Calculated properties

DFT-PBEsol run on Ir2Ru2EuBaGe4 (C222) finished: ΔE_mix vs. I-4m2 BaRuIrGe2 and I-4m2 EuRuIrGe2 = 24.07 meV atom⁻¹, Poisson's ratio from the Hill-averaged bulk and shear moduli = 0.239, polycrystalline longitudinal elastic wave velocity vl = 4.306 km s⁻¹, transverse sound velocity vt of the polycrystalline aggregate = 2.520 km s⁻¹, θD^el = 312.3 K